Simulation summary

The tellurium–gallium complex (Te_Si–Ga_Si) in c-Si (charge 0, spin 1/2, about C3v symmetry, nucleus: Te with 3 Si at 2.61 to 2.62 Å and 1 Ga at 2.72 Å, part of the defect, 2.61 Å from the atom with the most spin) was studied in HSE06 (remark: the cell is far too small for this state; sensitive to the k-mesh; the isotropic part lacks core polarization; in a test radical the isotropic part was over 25% off the all-electron value), where its ¹²⁵Te isotropic hyperfine coupling constant A_iso equals -2310 MHz and its anisotropic ¹²⁵Te hyperfine constant b (A∥ = a + 2b) equals -29.1 MHz.
The tellurium–gallium complex (Te_As–Ga_As) in zincblende AsGa [F4̄3m] (charge 0, spin 1/2, about Cs symmetry, nucleus: Te with 4 Ga at 2.67 to 2.77 Å, part of the defect, 3.94 Å from the atom with the most spin) was studied in DD-PBE0 on HSE06 geometries (remark: the isotropic part lacks core polarization), where its ¹²⁵Te isotropic hyperfine coupling constant A_iso equals -158 MHz and its anisotropic ¹²⁵Te hyperfine constant b (A∥ = a + 2b) equals -57.9 MHz.